Formula  Space group  Case  Method  Ionization potential [eV]  experimental value
CaF2  Fm-3m  (111) surface  DFT-r2SCAN  8.50  CaF2 (Fm-3m): ionisation energy = 11.96 eV (printed as work function, Fermi energy plus half the gap)
La2CdSe4  Fd-3m  (100) surface  r2SCAN+rVV10  5.53  -
Sc(TeO3)F  P21/m  (100) surface  DFT-r2SCAN  7.03  -
monoclinic InScS₃  C2/m  (131) surface  DFT-r2SCAN  6.44  -
BaMg2Bi2  P-3m1  (10-11) surface  DFT-r2SCAN  3.81  -
rhombohedral MgSb₂Te₄  R3̄m  (0001) surface  r2SCAN+rVV10  4.99  -
orthorhombic NiSO₄  Cmcm  (112) surface  DFT-r2SCAN  7.75  -
rock-salt AgF  -  (100) surface  DFT-r2SCAN  5.63  -
cubic SrSiO₃  Pm3̄m  (211) surface  DFT-r2SCAN  6.12  -
ScAsS  Pnma  (100) surface  r2SCAN+rVV10  5.83  -
rhombohedral IrNaSe₂  R3̄m  (0001) surface  r2SCAN+rVV10  2.23  -
BaTi4O9  Pmmn  (001) surface  DFT-r2SCAN  7.40  -
orthorhombic Mg₂TeO₅  Cmcm  (110) surface  r2SCAN+rVV10  7.10  -
rhombohedral Sn₃Ca₂O₈  R3̄m  (0001) surface  r2SCAN+rVV10  4.37  -
ZnInGeAs3  Cm  (010) surface  r2SCAN+rVV10  5.09  -
rock-salt BaPo  -  (100) surface  DFT-r2SCAN  4.38  -